rev-vdW-DF2 run on pristine Ag(111), ordered monolayer of the sulfonic acid C12H26O3S (R-SO3H → RSO3* + ½ H2, R = dodecyl), 3.97 molecules/nm², 2 per cell (remark: this kind of calculation missed its lab check) finished: height of the monolayer's topmost atom above that of the uncoated surface, excluding hydrogen atoms = 14.0 Å